DFT results

PtRuGeSi (space group Pm) (same cell size and shape as PtNiGeSi) was studied in DFT (PBE), where its mean density of states in a window of roughly ±0.2 eV centred on EF equals 0.584 states/eV per atom.

PdIn (space group P3m1) was studied in DFT (PBE) (remark: doubtful), where its mean density of states in a window of roughly ±0.2 eV centred on EF equals 0.456 states/eV per atom and its average electron speed at the Fermi level equals 5.856 10⁵ m/s.